Within RPBE//r²SCAN+rVV10, the reaction Si-H* + BCl3 → Si-BCl2* + HCl (ligand exchange on a hydrogen-ended surface) on Si(100)-(2×1) with H-Si-Si-H surface dimers (cell cross-section 1.18 nm² parallel to the surface) (remark: not checked against measurements) is found to have an activation barrier from the adsorbed state of 1.75 eV, a ΔE‡ measured from the infinitely separated reactants of 1.95 eV, a reverse activation energy from the adsorbed products of 0.94 eV and an effective energy barrier including the desorption step (largest climb from any state to any later state) of 1.95 eV.
The reaction O-H* + O-SiH(NMe2)2* → (O)2SiH(NMe2)* + HNMe2 (later ligand exchange; following O-H* + SiH(NMe2)3 → O-SiH(NMe2)2* + HNMe2; the grafted Si is bonded to one O of the surface) on amorphous SiO2 surface with an OH density of 4.1 nm⁻² (cell cross-section 1.45 nm² parallel to the surface) was studied in rev-vdW-DF2//r²SCAN+rVV10 (remark: r2SCAN+rVV10 missed its lab check on barriers; one patch of a glass that a learned potential made), where its barrier height equals 0.52 eV and its reverse activation energy from the adsorbed products equals 0.58 eV.
The reaction SbH3(g) → SbH2* + H* (dissociative adsorption; SbH2 goes to the Ge atom and H to the Si atom) at the two atoms of one dimer (bare Si and bare Ge) on otherwise H-passivated Si(001)-2×1 surface (cell cross-section 2.36 nm² parallel to the surface) was studied in RPBE//r²SCAN+rVV10 (remark: r2SCAN+rVV10 missed its lab check on barriers), where its activation barrier from the adsorbed state equals 0.27 eV, its ΔE‡ measured from the infinitely separated reactants equals -0.03 eV and its reverse activation barrier E_a(rev) equals 1.79 eV.
Within r²SCAN+rVV10, the reaction Cl* + H* → HCl(g) (recombinative desorption) at the two atoms of one dimer (In-Cl and P-H) on otherwise clean InP(001)-2×4 with mixed dimers (2.77 nm² cell) (remark: this method missed its lab check on barriers; no saddle was found) is found to have a barrier height of 1.59 eV.
Within ωB97M-V//r²SCAN+rVV10, the reaction [C5H7O2]* + Mo(NtBu)2(NMe2)2 → NMe2* + [C5H7O2]Mo(NtBu)2(NMe2) (Mo(NtBu)2(NMe2)2 = bis(tert-butylimido)bis(dimethylamido)molybdenum) at a full inhibitor layer of acetylacetone (enol) (bound by Hacac + NH2* → C5H7O2* + NH3; 3.4 per nm²) on a-Si3N4 surface bearing 4.3 NH2 groups and 4.3 NH groups per nm² (cell footprint 1.16 nm²) (remark: not checked against measurements; crowded by its periodic images; from a constrained structure, not a true saddle; its edge-sharing tetrahedra may be unusually reactive; one patch of a glass that a learned potential made; the slab has a lower form) is found to have an E_a from the adsorbed state of 5.47 eV.
The reaction NH2* + Hacac → acac* + NH3 (Hacac = acetylacetone (enol)) on AlN(0001) with 75% of the surface Al atoms bearing NH2 and 25% bearing NH3 (cell footprint 1.00 nm²) was studied in rev-vdW-DF2//r²SCAN+rVV10 (remark: r2SCAN+rVV10 missed its lab check on barriers; from a constrained structure, not a true saddle; the polar slab has an unscreened field), where its E_a from the adsorbed state equals 3.85 eV and its transition-state level, with the zero of energy at the separated reactants equals 3.33 eV.
The reaction O-H* + AlMe2(OiPr) → O-AlMe(OiPr)* + CH4 (first ligand exchange) on hydroxylated α-Al2O3(0001) with 15.3 bridging OH/nm² (cell cross-section 1.37 nm² parallel to the surface) was studied in HSE06-D3(BJ)//r²SCAN+rVV10 (remark: r2SCAN+rVV10 missed its lab check on barriers), where its activation barrier from the adsorbed state equals 0.83 eV, its ΔE‡ measured from the infinitely separated reactants equals -1.50 eV and its reverse activation energy from the adsorbed products equals 1.40 eV.